According to DFT-r2SCAN, a nearest-neighbor Al$_{Zn}$–v$_{Zn}$ pair in ZnGaInO$_{4}$ (space group P2/m) (ordered rows of gallium and zinc, defect charge -1) (remark: such values missed their lab check, which had only other elements) has an initial-state Ga 2p binding-energy shift from the perfect crystal (mean over 2 atoms 2.8 Å from the defect's centre, the lower in value of 2 sorts there) of -0.49 eV, an initial-state Ga 2p binding-energy shift from the perfect crystal (mean over 2 atoms 2.8 Å from the defect's centre, the higher in value of 2 sorts there) of -0.17 eV, an initial-state Zn 2p binding-energy shift from the perfect crystal (mean over 2 atoms 3.6 Å from the defect's centre) of -0.41 eV, an initial-state Ga 2p binding-energy shift from the perfect crystal (one atom 4.3 Å from the defect's centre, the lower in value of 2 sorts there) of -0.53 eV and an initial-state Ga 2p binding-energy shift from the perfect crystal (one atom 4.3 Å from the defect's centre, the higher in value of 2 sorts there) of -0.13 eV.